## Li1 Na3 Se2 [P-4m2]
LDA results
lowest Γ-point phonon frequency excluding acoustic modes (imaginary reported as negative): 85.80 cm⁻¹

## Ag5 Rh1 [P4/mmm]
SevenNet-l3i5 (machine-learned potential) results
bulk modulus K: 121 GPa

## Ag1 Al8 Cu1 W2 [P312]
MACE-MPA-0 (machine-learned potential) results
V/N: 15.2 A^3/atom

## Be4 Br6 Cl1 I1 [P1]
rVV10 results
Hill shear modulus: 6.91 GPa
E_VRH: 17.49 GPa
frequency of the highest optical mode at Γ in the computed cell: 584.2 cm⁻¹
E_mix (ref. Be2Br3I and Be2Br3Cl, both Cm): 3.025 meV atom⁻¹
Poisson's ratio (Voigt–Reuss–Hill average): 0.266

## Nb3Mo [Fm-3m]
LDA results
N(E) within ~0.2 eV of EF: 0.994 states/eV per atom
avg. Fermi velocity vF: 6.121 10⁵ m/s

## Ir1 Mg1 Ru1 Ti1 [F-43m], -2% biaxial strain in the (111) plane
OFR2 results
V/N: 14.1 A^3/atom

## Al4 Cu2 Pt1 [Cmmm]
PBEsol results
N(E) within ~0.2 eV of EF: 0.186 states/eV per atom

## HgPAs [R3m]
PBEsol results
V/N: 23.9 A^3/atom

## PCl2Br [P1]
LDA results
electron effective mass m*: 0.31 mₑ

## BaMgSb [I4/mmm]
HSE06 results
theoretical band gap: 0.00 eV

## Ba3 Ca1 Te4 [Cmmm]
PBEsol+D3(BJ) results
V/N: 37.6 A^3/atom

## Be1 Se3 Te2 Zn4 [Imm2], -1% uniaxial strain along [010]
HSE06 results
theoretical smallest direct gap: 2.281 eV

## Au2 W1 [Immm]
PBEsol results
lowest Γ-point phonon frequency excluding acoustic modes (imaginary reported as negative): 75.99 cm⁻¹

## MoSi2-type Au2Al [I4/mmm], +0.5% biaxial strain in the (001) plane
MACE-MPA-0 (machine-learned potential) results
V/N: 17.0 A^3/atom

## Cd4 Hg1 O5 [I4/m]
LDA results
formation energy: -1.24 eV atom⁻¹

## Pr1 Pt2 Sc1 Zn1 [F222]
PBEsol+SOC results
magnetic moment: 0.47 μ_B/atom